Simulation summary

trigonal AuCuIn2Pb4 in P3m1, #156 by PET-MAD-S 1.6 (machine-learned potential) -> bulk modulus K 50 GPa